1. tetragonal Rh2MgSi in P4/mmm, tetragonal, point defect V_Mg[0], 32 atoms per supercell: HSEsol density of states within about 0.4 eV of the Fermi energy 0.215 states/eV per atom
2. hexagonal NiCo in P-6m2, hexagonal, (11-20) slab, 6.1 Å thick: LDA magnetization M 1.22 μB/atom
3. Zn2Ni6Ge, (10-10)-oriented film, ca. 12 Å thick, in the ordered crystal's own setting, outermost Ni sites occupied by Pd: AM05 WF 4.72 eV
4. monoclinic LaTaO4 in P21/c, Sn substituting for Ta, 12.5% Sn: r²SCAN unit-cell edge length a 7.717 angstrom, lattice constant b 5.558 angstrom, c lattice constant 7.830 angstrom, average distance from the dopant site to its 6 nearest neighbors 2.054 angstrom, volumetric strain based on volume per atom 0.479 %
5. orthorhombic TiWNb2O8 in Cmmm, orthorhombic, (100) slab, 10.2 Å thick: HSEsol WF 4.02 eV
6. tetragonal Pb2SSe in I41/amd, tetragonal, (101) slab, 10.7 Å thick: EV93 CBM depth below vacuum 2.62 eV
7. Y5Ge3 in P63/mcm, Sc substituting for Y (8-fold site), 1 in 20: optB88-vdW density of states within about 0.4 eV of the Fermi energy 0.643 states/eV per atom
8. rhombohedral Al5GaPAs5 in R3, rhombohedral: vdW-DF2 theoretical widest band gap in the vicinity of the Fermi level 1.025 eV, theoretical energy gap between occupied and unoccupied states 1.025 eV
9. hexagonal Au3Pt in P-6m2, hexagonal, point defect Co_Pt, site fraction 1/9: PBEsol spin polarisation of the electronic states near the Fermi level -14.50 %, total spin magnetic moment of the cell 1.565 μ_B, largest on-site spin moment 1.886 μ_B
10. monoclinic SnRbCl3 in P21/m, monoclinic, (100) slab, 10.9 Å thick: r²SCAN theoretical band-gap energy 3.68 eV
11. MgRuRhSi in F-43m, (110) surface, 10.5 Å film: AM05 WF 4.05 eV
12. Pd5Cd in C2/m: r2SCAN+rVV10 density of states within about 0.4 eV of the Fermi energy 1.157 states/eV per atom
13. GeAs2Te4 in R-3m, Na substituting for Ge, 1 in 4: OFR2 theoretical widest band gap in the vicinity of the Fermi level 0.471 eV, theoretical energy gap between occupied and unoccupied states 0.000 eV
14. NbNi2 in Cmcm, (001) surface, 11.0 Å film: HSEsol (remark: doubtful: it includes the strain energy of another functional's geometry) surface formation energy 2.33 J/m2
15. β-AlAgO2, (100) slab, 13.4 Å thick: v2-sregTM ionization energy 5.34 eV
16. cubic InAgPdHf in F-43m, cubic: MS0 density of states within about 0.4 eV of the Fermi energy 0.380 states/eV per atom
17. tetragonal NiRh2Mg in I-4m2, tetragonal: HSE06 density of states within about 0.4 eV of the Fermi energy 0.583 states/eV per atom
18. tetragonal LaCa6Te8 in I4/mmm, tetragonal, point defect V_Ca[0], 30 atoms per supercell: r²SCAN mean radial shift ⟨Δr⟩ of the defect's first neighbours (negative if inward) 0.023 angstrom, largest displacement magnitude among host-lattice atoms 0.051 angstrom
19. orthorhombic Pd2Nb in Immm, orthorhombic, point defect Mn_Pd, 5.56% Mn doping: PBEsol unit-cell edge length a 2.790 angstrom, lattice constant b 3.919 angstrom, c lattice constant 8.355 angstrom, average distance from the dopant site to its 12 nearest neighbors 2.765 angstrom, volumetric strain based on volume per atom -0.223 %
20. cubic Fe2MnGe in F-43m, cubic, (110) slab, 6.0 Å thick: LDA theoretical band-gap energy 0.00 eV
21. tetragonal WZn2MgN4 in I-42m, tetragonal, point defect Au_Mg, site fraction 1/5: DD-RSH-CAM theoretical widest band gap in the vicinity of the Fermi level 1.728 eV, theoretical energy gap between occupied and unoccupied states 1.670 eV, total spin magnetic moment of the cell 1 μ_B, largest on-site spin moment 0.365 μ_B
22. tetragonal PdFe2Ti3 in P4/mmm, tetragonal: r²SCAN ΔHf -0.32 eV per atom
23. orthorhombic Pb6Se5Te in Pmmm, orthorhombic, point defect V_Pb[0] (site 4 of 4), 24-atom supercell, referenced to the pure elements: r²SCAN formation enthalpy 2.52 eV
24. hexagonal ZnCo3 in P-6m2, hexagonal, (11-20) slab, 5.0 Å thick: r2SCAN+rVV10 (remark: doubtful) spin polarisation of the electronic states near the Fermi level -46.17 %
25. trigonal Ag2PdY3 in P-3m1, trigonal: r2SCAN+SOC (remark: doubtful: it includes the strain energy of another functional's geometry) ΔHf -0.52 eV per atom
26. cubic AlZnPdTi in F-43m, cubic, point defect Ti_Pd[0], 32-atom supercell, referenced to the pure elements: PBEsol formation enthalpy 1.20 eV
27. monoclinic Zn8BS9 in Cm, monoclinic, close dopant pair: r²SCAN minimum distance between the two boron atoms 4.439 angstrom
28. TaNb3Pt4Si4 in Pm: PBEsol ΔHf -0.85 eV per atom
29. rhombohedral WMoRb2Cl12 in R-3m, rhombohedral: optPBE-vdW (remark: doubtful: it includes the strain energy of another functional's geometry) mixing enthalpy with respect to R-3m RbWCl6 and R-3m RbMoCl6 -12.99 meV atom⁻¹
30. monoclinic ZnSc6Se5 in C2/m, monoclinic, (010) slab, 5.7 Å thick: HSE06 theoretical band-gap energy 0.00 eV
31. monoclinic Zn10AuPd3Y2 in Cm, monoclinic: PET-MAD-S 1.6 (machine-learned potential) ΔHf -0.44 eV per atom
32. monoclinic Sn2GeSi2 in C2/m, monoclinic, point defect Sb_Ge, site fraction 1/6: r²SCAN (remark: doubtful) density of states within about 0.4 eV of the Fermi energy 0.284 states/eV per atom